Simulation summary

| Crystal | System | Theory | Remark | Result |
|---|---|---|---|---|
| amorphous InGaZnO4 generated with a cooling rate of 3 K/ps | 14 non-hydroxyl O atoms (those within 4 Å of the defect) at interstitial H (charge +1; as a hydroxyl; nearest metals In at 2.3 Å, Zn at 2.4 Å, Zn at 2.4 Å, Ga at 2.7 Å and In at 2.8 Å) | r2SCAN | not checked against measurements; a learned potential made the glass; includes a lasting rearrangement of the glass; without the cell's charged background, about 0.2 eV higher per unit of positive charge | mean initial-state O 1s binding-energy shift (relative to the same atoms without the defect) 0.00 eV |
| the aqueous cleavage of the Si-O bond of Si(OSiH3)2(CH3)-OSiH3 (a cluster model of a low-k organosilicate) by HF2⁻ | 3 further explicit waters, etchant at 1 mol/L, associative path | PBE0-D3(BJ)/SMD//B3LYP-D4 | this method missed its lab check | Gibbs energy barrier at 25 °C (largest rise from the reactants or any minimum reached first) 72.1 kJ/mol; log10 of the Eyring rate per bond in s⁻¹ (25 °C, 1 mol/L of etchant) 0.2 |
| bare W(110) surface | Mo(CO)6 adsorbed on a full inhibitor layer of N,N-dimethylaniline (bound by PhNMe2 → C8H10N* + ½ H2; 2.0 per nm²), supercell area 1.48 nm², p_gas = 10 Pa | transition-state theory on r2SCAN+rVV10 | not checked against measurements; with estimated vibrations | log10 of the equilibrium fractional coverage by the intact molecule, ignoring reactions (250 °C) -9.8 |
| bare Mo(110) surface | tetrakis(dimethylamido)molybdenum adsorbed on a full inhibitor layer of butanethiol (bound by BuSH → C4H9S* + ½ H2; 5.9 per nm²), less one molecule per cell,, simulation cell cross-section 1.54 nm² | rev-vdW-DF2//r2SCAN+rVV10 | not checked against measurements; its electronic state is in doubt | molecular adsorption energy (negative if bound) -0.54 eV |
| reaction Ru(cymene)(tmm)* → Ru(cyclo[C(CH(CH3)2)CHCHC(CH2)CHCH])(tmm)* + H* on Ru(0001) | cymene: p-cymene, tmm: trimethylenemethane | rev-vdW-DF2 | this method missed its lab check | activation barrier from the adsorbed reactant 0.33 eV; energy of the transition state relative to the gas-phase reactant -1.46 eV |
| B(OEt)3 adsorbed on α-cristobalite SiO2(101) with 4.9 single silanols per nm² | molecularly adsorbed at 0.61 per nm² | r2SCAN+rVV10 | - | shortest hydrogen bond (O-H···O, from the surface's H to the acceptor) 1.73 Å; largest change in C-O bond length on adsorption 0.021 Å |
| gas-phase ion-pair process e⁻ + WO(OH) → WO⁺ + OH⁻ + e⁻ | - | CCSD(T)//ωB97X-D3(BJ) | not checked against measurements | thermochemical threshold energy at 0 K 10.91 eV |
| gaseous SiF3(OSiH3) | name: trifluoro(siloxy)silane | PBE0-D3(BJ)//ωB97X-D3(BJ) | not checked against measurements; the ion is at best metastable | adiabatic electron affinity -0.37 eV; anion vertical detachment energy 2.19 eV |